Simulation summary

Task: estimate the DFT-PBEsol result for AlInN<sub>2</sub> (P2/m, #10) (P2/m ordering, 56% unlike pairs).
Answer: volume 10.5 Å³/atom

Q: What does DFT-r2SCAN give for Sc<sub>4</sub>InN<sub>5</sub> (R-3m, #166) (remark: without LO-TO splitting)?
A: The highest zone-center phonon frequency is 660 cm-1.

Task: estimate the DFT-PBE result for HfTaAlC (P-3m1) (-2.4% uniaxial strain along [0001]).
Answer: density of states within about 0.2 eV of the Fermi level 0.301 states/eV per atom, energy relative to the unstrained cell 6.987 meV/atom and uniaxial stress, positive in tension -5.992 GPa

Q: What does DFT-r2SCAN give for SrHfNi2Ga2 (No. 44) (at 0.5 GPa)?
A: The theoretical band gap is 0.00 eV.

Task: estimate the DFT-PBEsol result for a 2D sheet of In2SSeTe.
Answer: density of states within about 0.2 eV of the Fermi level 0.235 states/eV per atom

Task: estimate the SevenNet-0 (machine-learned potential) result for PbCdSe<sub>2</sub> (R-3m, #166) ((0001) in-plane biaxial strain of -1.5%).
Answer: energy relative to the unstrained cell 2.878 meV/atom and mean in-plane stress, positive in tension -1.171 GPa

Task: estimate the DFT-PBE result for ZrNiGe<sub>2</sub> (Pmn2<sub>1</sub>, #31).
Answer: longest distance from Ni to its first shell of neighbours 2.500 Å

Q: What does DFT-r2SCAN give for Sc<sub>5</sub>AlN<sub>6</sub> (C2/m, #12) (uniaxially strained by +1.5% along [100])?
A: The lattice constant a is 16.53 Å, the lattice constant b is 3.136 Å, the lattice constant c is 5.443 Å, the density is 4.198 g/cm³, the mean distance to the nearest neighbour is 2.194 Å and the shortest distance from Sc to its first shell of neighbours is 2.205 Å.

Task: estimate the PBE0 result for Cd<sub>3</sub>S<sub>2</sub>Se (P3m1, #156) (at 3 GPa).
Answer: theoretical smallest direct gap 2.557 eV

Task: estimate the DFT-HSE06 result for AlInO<sub>3</sub> (R3c, #161) (keeping the ScInO<sub>3</sub> lattice).
Answer: theoretical band gap 3.10 eV

Task: estimate the DFT-PBEsol result for Sc2BiNiO6 (R3).
Answer: formation energy -2.25 eV/atom

Q: What does SevenNet-0 (machine-learned potential) give for Sn<sub>3</sub>HfTi<sub>2</sub>O<sub>9</sub> (P4mm, #99) (remark: without LO-TO splitting)?
A: The highest zone-center phonon frequency is 877 cm-1.

Q: What does DFT-PBE give for spinel Co<sub>3</sub>O<sub>4</sub> (remark: not the ground state)?
A: The formation energy is -1.05 eV/atom.
Experiment gives Co3O4 (Fd-3m) a formation enthalpy of -892 kJ/mol (cubic).

Q: What does rigid-ion Morse (force field) give for α-LiAlO<sub>2</sub> ((0001) in-plane biaxial strain of +2%)?
A: The energy relative to the unstrained cell is 9.856 meV/atom and the mean in-plane stress, positive in tension is 9.610 GPa.

Task: estimate the DFT (LDA) result for CdCl<sub>2</sub> (P-3m1, #164).
Answer: formation energy -1.49 eV/atom
When CdCl2 (C19, R-3m) is measured, the formation enthalpy is -389 kJ/mol (298 K).

Task: estimate the DFT-PBE result for Ba<sub>2</sub>NbTiO<sub>6</sub> (P4/mmm, #123).
Answer: volume 13.8 Å³/atom